Computed values

Within PBEsol, tetragonal (P42/nmc) ZrO2 with Y on 6.25% of the cation sites, Gd on 6.25% of the cation sites and compensating vacancies on 3.12% of the O sites (stress-free, one quasi-random Zr28Y2Gd2O62 cell) (remark: not checked against measurements; 4f levels left out) is found to have a computed band gap E_g (counting any defect levels) of 3.9 eV.
wurtzite AlN with 8.33% Ca and 8.33% Ti on the cation sublattice (stress-free, one quasi-random Al40Ca4Ti4N48 cell) was studied in HSE06 on r²SCAN+rVV10 geometries (remark: this method missed its lab check), where its computed band gap E_g (counting any defect levels) equals 3.0 eV.
polar o-Hf0.5Zr0.5O2 with 6.25% of the cations replaced by Y and 1.56% of the O sites left vacant as compensation (clamped to the polar phase's (001) plane at -1% biaxial strain, in its own lowest orientation, one quasi-random Hf15Zr15Y2O63 cell) was studied in r2SCAN (remark: not checked against measurements), where its computed band gap E_g (counting any defect levels) equals 3.9 eV.
Within r²SCAN+rVV10, wurtzite GaN with 8.33% Sr and 8.33% Si on the cation sublattice (stress-free, one quasi-random Ga40Sr4Si4N48 cell) (remark: the same calculation in HSE06 missed its lab check) is found to have a computed band gap E_g (counting any defect levels) of 1.7 eV.
Within r²SCAN+rVV10, P21/c ZrO2 with 9.38% of the cations replaced by Zn, charge-balanced by O vacancies at 4.69% site concentration (stress-free, one quasi-random Zr29Zn3O61 cell) (remark: not checked against measurements) is found to have a computed band gap E_g (counting any defect levels) of 3.9 eV.
Within HSE06 on r²SCAN+rVV10 geometries, TiO2:N (rutile, 2 N_O and 1 V_O in 8 formula units) (lowest arrangement found, stress-free, space group Imm2) (remark: not checked against measurements) is found to have a computed band gap E_g of 3.3 eV.
NaTaO3 perovskite ((001) film at -1% biaxial strain, space group Pnma) was studied in DD-PBE0 on r²SCAN+rVV10 geometries (remark: not checked against measurements), where its computed band gap E_g equals 4.5 eV.
Within r²SCAN+rVV10, Mg-Zr co-doped h-BN-like GaN (4.17% Mg, 4.17% Zr of cation sites), constrained to be planar (stress-free, one quasi-random Ga44Mg2Zr2N48 cell) (remark: the same calculation in HSE06 missed its lab check) is found to have a computed band gap E_g (counting any defect levels) of 1.9 eV.
P42/nmc-phase ZrO2 whose cation sites are 6.25% Nd and whose O sites are 1.56% vacant, the vacancies compensating the dopant (clamped to the polar phase's (001) plane at +2% biaxial strain, in its own lowest orientation, one quasi-random Zr30Nd2O63 cell) was studied in r2SCAN (remark: not checked against measurements; the tetragonal cell is distorted, and is tetragonal only on average; 4f levels left out), where its computed band gap E_g (counting any defect levels) equals 4.4 eV.
Ca-doped antipolar orthorhombic Pbca HfO2 with 3.12% Ca on the cation sites and 1.56% charge-compensating O vacancies on the O sites (clamped to the polar phase's (111) plane at 0% biaxial strain, in its own lowest orientation, one quasi-random Hf31CaO63 cell) was studied in r2SCAN (remark: not checked against measurements), where its computed band gap E_g (counting any defect levels) equals 4.5 eV.
Within HSE06, monoclinic Hf0.5Zr0.5O2, space group P21/c, with La on 6.25% and P on 6.25% of cation sites (stress-free, one quasi-random Hf14Zr14La2P2O64 cell) (remark: not checked against measurements) is found to have a computed band gap E_g (counting any defect levels) of 5.4 eV.
monoclinic (P21/c) HfO2 with Sr on 3.12% of the cation sites and compensating vacancies on 1.56% of the O sites (clamped to the polar phase's (001) plane at +1% biaxial strain, in its own lowest orientation, one quasi-random Hf31SrO63 cell) was studied in r²SCAN+rVV10 (remark: not checked against measurements), where its computed band gap E_g (counting any defect levels) equals 4.3 eV.